SnSi₅C₆ (P-4m2) by GFN1-xTB (tight binding) → conduction-band effective mass 0.44 m_e
Ag₃VS₃Se (R3m) by r²SCANh+SOC → computed direct band gap 1.710 eV